[RPBE on rescaled r2SCAN geometries] MoSi2 [I4/mmm, #139], cleavage fracture on a (001) plane decorated with Sn_Si substitutional defects, C11b-type structure, Sn coverage 2.44 nm⁻² (1 per 4 in-plane primitive cells), neutral supercell, cut across a 1.33 Å interplanar gap, both faces Si-terminated (remark: not checked against measurements): change in the relaxed work of separation per Sn atom (its segregation energy from the crystal to the new surface, negative if it embrittles) = -2.62 eV, relative change in the relaxed work of separation (from the pure crystal's) = -23.2 %, relaxed work of separation (both faces together) = 3.34 J/m²